compound & symmetry & system & method & remark & Voronoi spin population of the atom [electrons] \\
\hline
4H-silicon carbide & P63mc & O_i center, 4H polytype, charge +1, spin 1/2, about Cs symmetry, nucleus: Si with 4 C at 1.86 to 1.89 Å, 4.41 Å from the atom with the most spin, mean of 2 alike & DD-PBE0 on HSE06 geometries & - & 0.008 \\
monoclinic hafnium oxide & P21/c & Ti_Hf–H_i center, charge 0, spin 1/2, about C1 symmetry, nucleus: Hf with 7 O at 2.05 to 2.25 Å, 3.4 Å from the atom with the most spin & PBEsol on HSE06 geometries & - & 0.003 \\
diamond cubic Si & Fd-3m & Mg on Si's site, charge 0, spin 1, about C3v symmetry, nucleus: Si with 4 Si at 2.32 to 2.36 Å, 2.32 Å from the atom with the most spin, mean of 3 alike & r2SCAN on HSE06 geometries & - & 0.011 \\
beta-silicon nitride & - & Y_Si center, charge -2, spin 1/2, about Cs symmetry, nucleus: Si with 4 N at 1.72 to 1.73 Å, 7.39 Å from the atom with the most spin & r2SCAN on HSE06 geometries & this charge is never the stable one & 0.004 \\